When CaZr2Pd9 (space group P4/mmm) is calculated with r2SCAN+SOC, the average DOS within approximately ±0.4 eV of the Fermi level is 0.371 states/eV per atom. When Y3Si (space group Pnma) is calculated with r2SCAN+SOC, the average DOS within approximately ±0.4 eV of the Fermi level is 1.096 states/eV per atom. When PdIn2 (space group Fddd) is calculated with GGA-PBEsol, the average DOS within approximately ±0.4 eV of the Fermi level is 0.354 states/eV per atom. When Ag substituting for Pd (12-fold site) in YPd5Al (space group P4/mmm) (1 in 20) is calculated with GGA-PBEsol, the average DOS within approximately ±0.4 eV of the Fermi level is 0.340 states/eV per atom. We ran BLYP on YZrPSe (space group R3m) and found that its average DOS within approximately ±0.4 eV of the Fermi level is 0.362 states/eV per atom. We ran DFT-LDA on a neutral Ge-on-Al antisite in La3AgAl3Ge2 (space group P31m) (27-atom cell) and found that its average DOS within approximately ±0.4 eV of the Fermi level is 0.415 states/eV per atom. When α-TiCr2 is calculated with HSE06 hybrid DFT, the average DOS within approximately ±0.4 eV of the Fermi level is 0.380 states/eV per atom. We ran rev-vdW-DF2 on a S atom occupying a Se lattice site (site 3 of 5) in ordered HfSe1.25Te0.75 (space group P3m1) (on 1 of 15 sublattice sites) (remark: doubtful: the average over energy may be far from the value at the Fermi level itself, and can even change the other way) and found that its average DOS within approximately ±0.4 eV of the Fermi level is 0.247 states/eV per atom.